Simulation summary

rev-vdW-DF2 gives the band of the Si-H stretch of SiH3 bonded to Si (one mode per cell) at the reacting site after the step Si2H6(g) → Si2H5* + H* (at an adatom and the nearest rest atom (bare Si and bare Si)) on clean Si(111)-2×2 with adatoms (1.5 nm² surface cell) (remark: the product may have lower forms) a d_avg of the bonds involved in the stretching mode of 1.498 angstrom.